Formula  Symmetry  Case  Theory  Remark  Result
trigonal Hf2ZrSnSe8  No. 156  -  r²SCAN+D3(BJ)  -  lattice constant a 3.779 Å; lattice constant c 24.83 Å; density 6.482 g/cm³; mean distance to the nearest neighbour 2.683 Å; shortest distance from Sn to its first shell of neighbours 2.698 Å; longest distance from Sn to its first shell of neighbours 2.698 Å
tetragonal MgPt2In  No. 123  -  r2SCAN meta-GGA  -  resistivity times mean free path, ρλ (in the basal plane) 17.14 10⁻¹⁶ Ω m²; resistivity times mean free path, ρλ (along c) 7.538 10⁻¹⁶ Ω m²
tetragonal Re2CoAl3  No. 123  -  MACE-MPA-0 (machine-learned potential)  without LO-TO splitting  highest zone-center phonon 347 cm-1
tetragonal Ru5TiSi4  No. 123  -  GGA-PBEsol  -  resistivity at 300 K 10.8 μΩ cm
trigonal LiCaZnF6  No. 149  -  PET-MAD-S 1.6 (machine-learned potential)  -  bulk modulus 66 GPa
trigonal HfTi2S2Se4  No. 156  on the lattice of HfSn2S2Se4  HSE06 hybrid DFT  -  calculated band gap 0.74 eV
monoclinic Ta2HfSnSe8  No. 12  -  HSE06+D3(BJ)  doubtful: the cell and its end members may not have kept one structure  energy of mixing from TaSnSe4 and TaHfSe4 in the P2/m structure 21.85 meV/atom
hexagonal TiNbAlN  No. 187  -  GGA-PBEsol  -  lowest optical phonon at the zone centre (negative if imaginary) 89.82 cm⁻¹; resistivity from phonons at 300 K (in the basal plane) 17.81 μΩ cm; resistivity from phonons at 300 K (along c) 60.54 μΩ cm; electron-phonon coupling constant λ 0.359; electrons' mean free path at 300 K 6.090 nm
SrTi2N3  Immm  -  MACE-MPA-0 (machine-learned potential)  without LO-TO splitting  highest zone-center phonon 521 cm-1
rhombohedral Y2Ru3Pt  No. 166  -  r2SCAN meta-GGA  -  lowest optical phonon at the zone centre (negative if imaginary) 87.85 cm⁻¹
tetragonal NaAlGeO4  No. 82  -  GW (G0W0 from HSE06)  -  calculated band gap 7.70 eV
orthorhombic InZnRhO4  No. 74  -  GW (G0W0 from HSE06)  -  calculated band gap 2.71 eV
MgGeAs2  I-42d  at 3 GPa  DFT-LDA  -  volume 23.0 Å³/atom
CaRhO6Cl  P312  -  GGA-PBEsol  -  elastic constant C13 47.30 GPa; elastic constant C33 128.7 GPa; elastic constant C44 45.42 GPa; Poisson's ratio (Hill average) 0.270; longitudinal speed of sound in a polycrystal 6.495 km/s; transverse speed of sound in a polycrystal 3.646 km/s
SrZrRhAl  F-43m  -  HSE06 hybrid DFT  -  volume 19.5 Å³/atom
orthorhombic NiGe  No. 62  -  optPBE-vdW  -  calculated band gap 0.00 eV